Calculated properties

B2 FeTi, Lu as a dilute alloying solute | r2SCAN | heat of solution of lutetium on the titanium sublattice: 1.37 eV | E_sol(Lu_Ti) at the solubility limit: 1.37 eV | Lu_Ti defect relaxation volume ΔV_rel: 7.5 Å³ | binding energy between a vacancy and substitutional lutetium on the titanium site: 0.25 eV